DFT results

When Te2SeSO8 (Cm) is calculated with PBEsol, the volume is 15.2 Å³/atom.

We ran rVV10 on Sn3S5Se (P31m) (+1.5% biaxial strain in the (0001) plane) (remark: without LO-TO splitting) and found that its highest zone-center phonon frequency is 293 cm-1.

We ran PET-MAD-S 1.6 (machine-learned potential) on MgB2C2 (Pnnm) and found that its volume is 9.2 Å³/atom.

When BaSrMgMoO6 (F-43m) is calculated with r2SCAN, the volume is 12.8 Å³/atom.